Calculations on WMoO6 [P4cc] (-2.25% biaxial strain in the (001) plane, other dimensions held) with DFT (r2SCAN) yield a hole mass (harmonic mean over directions) of 1.064 m_e, an energy relative to the unstrained cell of 10.53 meV/atom and a mean in-plane stress, positive in tension of -5.579 GPa.

Calculations on a nanosheet of PtSnS2Se2 (biaxial strain ε∥ = +1.2%) with DFT (PBE) yield a hole mass (harmonic mean over directions) of 0.447 m_e, an energy relative to the unstrained cell of 2.860 meV/atom and a mean in-plane stress, positive in tension of 1.024 N/m.